Calculated properties

monoclinic PtNi3Si4 in Pm (+1.5% biaxial strain in the (001) plane) was studied in r²SCAN, where its mean atomic volume equals 12.9 Å³ per atom.

Within GGA-PBE, monoclinic ordered Ti0.25Hf0.75O2 in C2/m is found to have a mean atomic volume of 12.2 Å³ per atom.